Computed values

Crystal  Symmetry  Case  Theory  Mean radial shift ⟨Δr⟩ of the defect's first neighbours (negative if inward) [Å]  Maximum change in position of a host atom [Å]
TiAl5  Cmmm, #65  neutral vacancy on the Al sublattice (site 1 of 3), periodic cell with 36 atoms  DFT (r2SCAN)  -0.021  0.103
ZrTi2N  Cmmm, #65  neutral vacancy on the Zr sublattice, periodic cell with 36 atoms  DFT (r2SCAN)  0.083  0.083
ordered Hg0.75Zn0.25S0.5Se0.5  Cmm2, #35  neutral vacancy on the S sublattice, periodic cell with 32 atoms  DFT (r2SCAN)  -0.300  0.847
Sr2Pt4Zn3In  P-4m2, #115  neutral vacancy on the Sr sublattice, periodic cell with 30 atoms  DFT (r2SCAN)  -0.024  0.103
ordered Zr0.5Ti0.5PtSi  P-4m2, #115  neutral antisite Pt on the Ti sublattice, periodic cell with 48 atoms  hybrid DFT (HSE06)  0.042  0.222
V6WGe  Amm2, #38  neutral antisite Ge on the vanadium sublattice (site 1 of 4), periodic cell with 32 atoms  DFT (r2SCAN)  0.024  0.176
Ba2Pd3AgIn4  C222, #21  neutral vacancy on the Pd sublattice (4-fold site), periodic cell with 30 atoms  DFT (r2SCAN)  0.023  0.144
Fe2Pd5Au  Pbam  neutral Pd vacancy (site 1 of 3), 32-atom cell  DFT (r2SCAN)  -0.050  0.115